Calculated properties

## bare monoclinic ZrO2(-111), C atom (bonded to 3 C and Ru; one of 2 alike) of intact adsorbed Ru(EtCp)2, coverage 0.75 per nm²
HSE06 ΔSCF on r2SCAN+rVV10 geometries results
remark: not checked against measurements
core-level C 1s binding-energy shift (relative to C bonded to 3 C and Ru in gaseous Ru(EtCp)2): 0.15 eV

## Ir(111) slab with a p(2×2) array of O adatoms in threefold fcc positions (¼ monolayer), C atom (in CH3; bonded to 3 H, and to O of the surface) of reacted AlMe2Cl (split into CH3AlCl (on Ir and O) and CH3 (on O)), coverage 0.98 per nm²
r2SCAN ΔSCF on r2SCAN+rVV10 geometries results
remark: not checked against measurements; other products may be lower
C 1s binding energy shift relative to C bonded to 3 H and Al in gas-phase AlMe2Cl, with the work function of the adsorbate-free surface added: 1.24 eV
initial-state part of the C 1s shift (relative to C bonded to 3 H and Al in gaseous AlMe2Cl, after adding the adsorbate-free surface's work function): 3.01 eV
final-state (screening) part of the C 1s shift (relative to C bonded to 3 H and Al in gaseous AlMe2Cl, after adding the adsorbate-free surface's work function): -1.77 eV

## aminated monoclinic HfO2(001) (bridging NH2: 3.8 nm⁻², bridging OH: 3.8 nm⁻²), C atom (bonded to 3 H and C) of intact adsorbed acetic acid, coverage 0.95 per nm²
PBEsol ΔSCF on r2SCAN+rVV10 geometries results
remark: not checked against measurements; the surface is metastable, as it has a lower form; at best metastable, as a reacted form is lower; a bond of the surface opens
C 1s CLS vs. the C site with 3 H and one C as bonded neighbors in gas-phase AcOH: -1.89 eV

## amorphous SiO2 with 4.1 OH per nm², C atom (in a molecule with no bond to the surface; bonded to 3 H and N; one of 8 alike) of intact adsorbed Mo(NMe2)4, coverage 0.69 per nm²
PBEsol ΔSCF on r2SCAN+rVV10 geometries results
remark: not checked against measurements; one small patch, and a learned potential made the glass; the surface is metastable, as it has a lower form; at best metastable, as a reacted form is lower
core-level C 1s binding-energy shift (relative to C bonded to 3 H and N in gaseous Mo(NMe2)4): 0.23 eV

## Ru(0001) with a quarter monolayer of atomic oxygen adsorbed at hcp hollows in a (2×2) arrangement, C atom (bonded to H, O and 2 C) of intact adsorbed iPrOH, coverage 0.99 per nm²
r2SCAN ΔSCF on r2SCAN+rVV10 geometries results
remark: not checked against measurements
core-level C 1s binding-energy shift (relative to C bonded to H, O and 2 C in gaseous iPrOH, after adding the adsorbate-free surface's work function): -0.60 eV
initial-state part of the C 1s shift (relative to C bonded to H, O and 2 C in gaseous iPrOH, after adding the adsorbate-free surface's work function): 1.47 eV
final-state (screening) part of the C 1s shift (relative to C bonded to H, O and 2 C in gaseous iPrOH, after adding the adsorbate-free surface's work function): -2.07 eV

## amorphous Si3N4 with 4.3 NH2 and 4.3 NH per nm², C atom (bonded to H and 2 C; one of 4 alike) of intact adsorbed MgCp2, coverage 0.86 per nm²
r2SCAN ΔSCF on r2SCAN+rVV10 geometries results
remark: not checked against measurements; one small patch, and a learned potential made the glass; the surface is metastable, as it has a lower form; partly dissociated, with a bond stretched by over 18%
ΔBE(C 1s) vs. C bonded to H, 2 C and Mg in MgCp2(g): -2.74 eV
initial-state part of the C 1s shift (relative to C bonded to H, 2 C and Mg in gaseous MgCp2): -1.62 eV
final-state (screening) part of the C 1s shift (relative to C bonded to H, 2 C and Mg in gaseous MgCp2): -1.12 eV

## clean CoSi2(111) with the surface stacking sequence Si/Co/Si, C atom (bonded to 2 H and C, and to Si of the surface; one of 2 alike) of intact adsorbed C2H4, coverage 0.91 per nm²
RPBE ΔSCF on r2SCAN+rVV10 geometries results
remark: not checked against measurements
vacuum-referenced C 1s binding-energy shift (work function of the adsorbate-free surface added) vs. gas-phase C2H4 (C bonded to 2 H and C): -2.19 eV

## adsorbate-free Cu(111), C atom (bonded to 2 N, and to Cu of the surface) of intact adsorbed 1,3-dimethylimidazol-2-ylidene, coverage 1.14 per nm²
r2SCAN ΔSCF on r2SCAN+rVV10 geometries results
remark: not checked against measurements
core-level C 1s binding-energy shift (relative to C bonded to 2 N in gaseous IMe, after adding the adsorbate-free surface's work function): 0.55 eV
initial-state part of the C 1s shift (relative to C bonded to 2 N in gaseous IMe, after adding the adsorbate-free surface's work function): 3.27 eV
final-state (screening) part of the C 1s shift (relative to C bonded to 2 N in gaseous IMe, after adding the adsorbate-free surface's work function): -2.72 eV

## adsorbate-free Mo(110), C atom (bonded to 3 H and N; one of 8 alike) of intact adsorbed Ti(NMe2)4, coverage 0.89 per nm²
RPBE ΔSCF on r2SCAN+rVV10 geometries results
remark: not checked against measurements; the hole is probably overscreened in this small cell; a charge-transfer final state, so the main line may lie higher
ΔEB(C 1s) vs. gas-phase Ti[N(CH3)2]4 (C bonded to 3 H and N) after adding Φ of the adsorbate-free surface to the Fermi-referenced EB: -0.17 eV

## pristine TiN (100) facet, C atom (bonded to 2 H and 2 C; 2.9 Å above the adsorbate-free surface's top heavy atom) of intact adsorbed butanal, coverage 0.86 per nm²
RPBE ΔSCF on r2SCAN+rVV10 geometries results
remark: not checked against measurements; the hole is probably overscreened in this small cell
core-level C 1s binding-energy shift (relative to C bonded to 2 H and 2 C in gaseous butanal, 1.52 and 1.52 Å from its heavy neighbours, after adding the adsorbate-free surface's work function): -2.68 eV

## a-InGaZnO4 with OH coverage of 6.9 nm⁻², C atom (bonded to 3 H and Al; C-Al 1.97 Å) of intact adsorbed AlMe2Cl, coverage 0.86 per nm²
r2SCAN ΔSCF on r2SCAN+rVV10 geometries results
remark: not checked against measurements; one small patch, and a learned potential made the glass; the surface is metastable, as it has a lower form; a bond of the surface opens
C 1s core-electron binding energy shift (ΔCEBE) relative to C attached to 3 H and Al in an isolated (CH3)2AlCl molecule: -1.57 eV
initial-state part of the C 1s shift (relative to C bonded to 3 H and Al in gaseous AlMe2Cl): -0.44 eV
final-state (screening) part of the C 1s shift (relative to C bonded to 3 H and Al in gaseous AlMe2Cl): -1.13 eV

## nitrided SiO2 on the polar faces of 4H-SiC, C atom (bonded to 1 H at 1.09 Å and 3 Si at 1.87 to 1.92 Å; 0.9 Å into the 4H-SiC from the interface at the C face (000-1) of 4H-SiC) in a stack
PBEsol ΔSCF on HSE06 geometries results
remark: atoms' shifts narrowly missed their lab check; one small model of the interface
ΔEB(C 1s) referenced to the average line position inside the 4H-SiC layer: 0.49 eV
initial-state part of the C 1s XPS chemical shift, measured from the mean peak position inside the 4H-SiC: 0.14 eV
C 1s binding-energy shift due to final-state effects (reference: average line inside the 4H-SiC): 0.35 eV